Computed values

1. SrCaHf2O6 (P4/mmm): PBE mass density 6.894 g/cm3, mean distance to the closest neighbouring atom 2.230 Å, lattice constant a 5.827 Å, lattice constant c 4.120 Å, mean distance d_avg of the 6 nearest atoms from the Hf site 2.060 Å
2. TaCuAl₂ intermetallic (I4/mmm): PBE mass density 7.944 g/cm3, mean distance to the closest neighbouring atom 2.695 Å, lattice constant a 3.811 Å, lattice constant c 8.589 Å, mean distance d_avg of the 12 nearest atoms from the Cu site 2.812 Å
3. ThGa₁₂ intermetallic (Fm3̄m): PBEsol cell volume per atom 21.8 A^3/atom
4. HgZnTe₂ (mercury zinc telluride) (P4̄m2), -4.5% uniaxial strain along [001], other dimensions held: Stillinger-Weber (force field) (remark: without LO-TO splitting) top zone-centre optical mode 270 cm⁻¹
5. Hf₂TiS₃Se₃, two-dimensional structure, +2% biaxial strain in its plane: PBE calculated band gap 0.53 eV
6. MgHgZn₂Te₄ (magnesium mercury zinc telluride) (P4̄m2), -2.25% uniaxial strain along [100], other dimensions held: PET-OMat-S (machine-learned potential) minimum optical phonon frequency ω_min at the Γ point (imaginary modes negative) 28.07 cm⁻¹
7. SnSi3O8 (Immm): PBEsol electron effective mass 0.34 m₀
8. aluminum monophosphide (AlP) (R3̄m): PBE0@PBE calculated band gap 1.89 eV [measured: AlP (F-43m): band gap = 2.45 eV (300 K, indirect)]
9. V₃Mn₃Sn₂ intermetallic (Pm), -1% uniaxial strain along [010]: LDA density of states N(E) averaged over approximately E_F ± 0.2 eV 0.992 states/eV per atom, electron spin polarization in an energy window around E_F 3.65 %, highest spin moment of any atom 1.300 Bohr magnetons
10. In₃AlO₆ (indium aluminum oxide) (R3), +0.5% biaxial strain in the (11-20) plane: r2SCAN lattice constant c 14.15 Å, mass density 6.674 g/cm3, mean distance to the closest neighbouring atom 1.996 Å, shortest bond length from In to its first coordination sphere 2.107 Å, maximum distance from In to its first-shell neighbors 2.290 Å, lattice strain Δd/d_0 of the (112̄0) planes -0.399 %
11. SnGeSiN₄ (Pm), -2.4% biaxial strain in the (100) plane: PBEsol calculated band gap 1.62 eV
12. nickel(II) chromate (NiCrO₄) (Cmcm), +1.6% biaxial strain in the (001) plane: PBEsol+U highest spin moment of any atom 1.550 Bohr magnetons